DFT results

r2SCAN gives Nd₃Cu₄Si₄ [Immm] a plasma energy in r2SCAN of 3.54 eV, a resistivity at 300 K of a square wire 8 nm wide in r2SCAN of 40.0 μΩ cm, a phonon-limited resistivity at 77 K by Ziman's formula in r2SCAN of 4.53 μΩ cm, a Drude lifetime of the electrons at 300 K in r2SCAN of 12.4 fs, a rise of the phonon-limited resistivity with temperature at 300 K in r2SCAN of 0.375 % per K and a ratio of the highest to the lowest resistivity by direction of 2.24.
r2SCAN predicts that Nd4SbTe3 [I4/mmm] has a plasma energy in r2SCAN of 4.42 eV, a resistivity at 300 K of a square wire 8 nm wide in r2SCAN of 40.5 μΩ cm, a phonon-limited resistivity at 77 K by Ziman's formula in r2SCAN of 7.31 μΩ cm, a Drude lifetime of the electrons at 300 K in r2SCAN of 7.4 fs, a rise of the phonon-limited resistivity with temperature at 300 K in r2SCAN of 0.342 % per K and a ratio of the highest to the lowest resistivity by direction in r2SCAN of 2.01.
the bands' velocities (r2SCAN, with PBEsol's spin-orbit correction) predicts that Sc5GeTe4 [R-3m] (spin-orbit: if heavy) has a plasma energy in r2SCAN of 2.70 eV.
r2SCAN predicts that LaIrAs [I4₁md] has a plasma energy in r2SCAN of 3.06 eV, a resistivity at 300 K of a square wire 8 nm wide in r2SCAN of 120.1 μΩ cm, a phonon-limited resistivity at 77 K by Ziman's formula in r2SCAN of 23.43 μΩ cm, a Drude lifetime of the electrons at 300 K of 4.71 fs, a rise of the phonon-limited resistivity with temperature at 300 K in r2SCAN of 0.344 % per K and a ratio of the highest to the lowest resistivity by direction in r2SCAN of 1.12.